KVN2 [Pbca], neutral N vacancy, N-rich by r2SCAN → formation enthalpy 2.5 eV
NZr6 [P-3m1], (01-12) surface plane by r2SCAN → WF 3.8 eV
NaTaN2 [I-42d], neutral N vacancy by r2SCAN → vacancy-induced change in total magnetic moment 1 μB
ordered LaIr3Ga1.875Al0.125 [Cmm2] by r2SCAN → shear modulus μ 92 GPa, Young's modulus 235 GPa
A15 IrNb3, (321) surface plane by r2SCAN+rVV10 → surface energy γ 3.2 J m-2
BiLu23O48Sr12 [Cm] by r2SCAN → atomic volume 14 Å3/atom
BPd2 [Pnnm], single silver impurity atom by r2SCAN → solution energy of Ag relative to its pure element 0.87 eV, solution enthalpy ΔH_sol of Ag at the solid solubility limit 0.87 eV, V(cell with one Ag solute) − V(pristine cell) 2.4 Å^3, binding energy between a vacancy and a solute Ag atom 0.51 eV
NbCuSi [P4/nmm] by r2SCAN → atomic volume 14 Å3/atom
Cu6In6Nd [Immm], hydrogen at an interstitial site (H_i) by r2SCAN (remark: 4f moments left out) → single-atom hydrogen binding energy in the host -0.41 eV, partial atomic volume of a single added H atom 4.4 Å^3, Δμ_tot of the cell upon incorporation of a single H atom 0.00 μB
palladosilicide (Pd2Si), (0001) surface plane, slab: large by the study of adsorption in BEEF-vdW (on RPBE's structures) → Bayesian error estimate σ for the adsorption energy of hydrogen (BEEF-vdW) 0.12 eV, Bayesian error estimate σ for the adsorption energy of oxygen (BEEF-vdW) 0.20 eV, σ_BEEF-vdW(ΔE_ads(H) − ΔE_ads(O)) 0.23 eV
BaGa2Mg5 [Immm] by r2SCAN → shear modulus μ 27 GPa, Young's modulus 66 GPa
PaTc2Ti [Fm-3m], (110) surface plane by RPBE → ΔE_H (RPBE) -0.78 eV, ΔE_S (RPBE) -2.63 eV, RPBE adsorption energy difference E_ads(H) − E_ads(S) 1.85 eV
MnSTe4Zn4 [I-4] by r2SCAN+rVV10 → shear modulus μ 23 GPa, Young's modulus 60 GPa
H4N2O3 [P-421m] by HSE06 → calculated energy band gap 5.2 eV
hcp Ti, (10-11) surface plane by r2SCAN → r2SCAN E_ads(H2O, molecular) -1.01 eV
Ni2S4Zn [Fd-3m] by r2SCAN → net spin moment 0.3 Bohr magnetons per atom